DFT results

[TPSS] B2 RuAl (Pm-3m), neutral antisite ruthenium on the aluminum sublattice, periodic cell with 32 atoms: DOS within ~0.4 eV of EF = 0.810 states/eV per atom
[DFT (PBE)] GaAlNP (Pmm2), Zn substituting for Ga, 1 in 8: DOS within ~0.4 eV of EF = 0.127 states/eV per atom
[r2SCAN meta-GGA] Ti2Rh intermetallic (I4/mcm), silver-on-rhodium substitution, with 25% silver: DOS within ~0.4 eV of EF = 1.464 states/eV per atom
[DFT (PBEsol)] WTiO4 (P-421m), neutral Ti-on-W antisite, 24-atom cell: DOS within ~0.4 eV of EF = 0.431 states/eV per atom
[DFT (PBE)] ZrWCS (P-6m2), O substituting for S (next to 6 Zr), 1 in 8: DOS within ~0.4 eV of EF = 0.388 states/eV per atom
[rSCAN] Rh2Bi intermetallic (Fm-3m): DOS within ~0.4 eV of EF = 0.471 states/eV per atom
[optB88-vdW] W4Ge3Si5 (Amm2), neutral tungsten vacancy (next to 6 Ge and 4 Si), periodic cell with 24 atoms: DOS within ~0.4 eV of EF = 0.239 states/eV per atom
[LAK] HfTi2Zr3N4 (Cm): DOS within ~0.4 eV of EF = 0.484 states/eV per atom
[r2SCAN meta-GGA] ZrTi4N5 (zirconium titanium nitride) (C2/m): DOS within ~0.4 eV of EF = 0.407 states/eV per atom
[DFT-LDA] HfZnGa (P-62m): DOS within ~0.4 eV of EF = 0.382 states/eV per atom
[DFT-LDA] Th2AsP (P4/mmm): DOS within ~0.4 eV of EF = 0.681 states/eV per atom
[DFT (PBEsol)] PbCaH4 (lead calcium hydride) (Pmn21): DOS within ~0.4 eV of EF = 0.039 states/eV per atom